DFT results

Calculations on the (001) surface of ramsdellite MnO2 (Pnma) (4.6 Å film) with PW91 (remark: not the ground state) yield a magnetic moment of 1.00 μB per atom.
Calculations on a 2D sheet of Sn2VS3Se3 (No. 8) (1 layer thick) with PBE+D3(BJ) yield a magnetic moment of 0.11 μB per atom.